Calculated properties

Task: estimate the r²SCAN result for a Sb dopant on a Te site in orthorhombic InBiTe (Pnma) (Sb doping level: 25%).
Answer: calculated widest gap near the Fermi level 0.666 eV and calculated gap between filled and empty levels 0.000 eV

Q: What does HSE06 give for a Se dopant on a P site (next to 1 Al and 3 In) in monoclinic In₃AlP₂Sb₂ (Pm) (site fraction 1/8)?
A: The calculated widest gap near the Fermi level is 0.487 eV and the calculated gap between filled and empty levels is 0.000 eV.

Q: What does PBEsol give for a neutral Se vacancy (site 2 of 3) in ZnGa2SSe3 (P1) (35-atom cell)?
A: The calculated widest gap near the Fermi level is 1.657 eV and the calculated gap between filled and empty levels is 1.657 eV.

Task: estimate the HSE06 result for a Cd dopant on a Bi site in tetragonal zircon BiVO₄ (site fraction 1/6) (remark: doubtful: a missing or small moment may come from starting with too little spin, or none).
Answer: calculated widest gap near the Fermi level 3.314 eV and calculated gap between filled and empty levels 0.000 eV

Q: What does optB88-vdW give for a neutral Se-on-S antisite (site 3 of 7) in HfZr3S7Se (P3m1) (36-atom cell)?
A: The calculated widest gap near the Fermi level is 0.533 eV and the calculated gap between filled and empty levels is 0.533 eV.

Task: estimate the HSE06 result for a vanadium dopant on a Hf site (next to 6 S) in a sheet of Hf₂SnS₅Se (site fraction 1/6).
Answer: calculated widest gap near the Fermi level 1.049 eV, calculated gap between filled and empty levels 1.049 eV, net spin moment of the cell 1 μB and largest spin moment on one atom 1.049 μB

Q: What does HSE06 give for monoclinic HgZnSSe (Cm)?
A: The calculated widest gap near the Fermi level is 0.705 eV and the calculated gap between filled and empty levels is 0.705 eV.

Task: estimate the PBEsol result for K3Ag3Os3ICl17 (P1).
Answer: calculated widest gap near the Fermi level 1.635 eV and calculated gap between filled and empty levels 0.049 eV

Q: What does r2SCAN+D3(BJ)-ATM give for a S dopant on an O site (site 1 of 3) in monoclinic CdZn₂O₃ (Cc) (site fraction 1/18)?
A: The calculated widest gap near the Fermi level is 0.609 eV and the calculated gap between filled and empty levels is 0.609 eV.

Task: estimate the r2SCAN+D3(BJ) result for tetragonal KMg₄Sb₃ (P4/mmm).
Answer: calculated widest gap near the Fermi level 0.993 eV and calculated gap between filled and empty levels 0.993 eV

Task: estimate the vdW-DF-cx result for neutral antisite Cd on the Zn sublattice (site 1 of 2) in trigonal CdZn₅O₆ (P31m) (36-atom supercell).
Answer: calculated widest gap near the Fermi level 0.492 eV and calculated gap between filled and empty levels 0.492 eV

Q: What does HSE06 give for monoclinic Tl₅HgNb₂S₈ (C2) (pair in the close arrangement)?
A: The calculated widest gap near the Fermi level is 1.980 eV and the calculated gap between filled and empty levels is 1.980 eV.